Simulation summary

ωB97M-V//PBE0-D3(BJ) run on gaseous ReI3 finished: energy of the broken-symmetry triplet relative to the quintet = 53.0 kJ/mol, energy of the broken-symmetry singlet relative to the quintet = 83.6 kJ/mol
r2SCAN-D4//PBE0-D3(BJ) run on gaseous RuI2 (remark: spin-orbit coupling is treated only roughly) finished: energy of the broken-symmetry triplet relative to the quintet = 65.9 kJ/mol
r2SCAN-D4//PBE0-D3(BJ) run on gaseous VCl finished: energy of the broken-symmetry triplet relative to the quintet = 82.4 kJ/mol
PBE0-D3(BJ) run on gaseous MoO finished: energy of the broken-symmetry triplet relative to the quintet = 44.0 kJ/mol, energy of the broken-symmetry singlet relative to the quintet = 78.6 kJ/mol
r2SCAN-D4//PBE0-D3(BJ) run on gaseous VI finished: energy of the broken-symmetry triplet relative to the quintet = 85.3 kJ/mol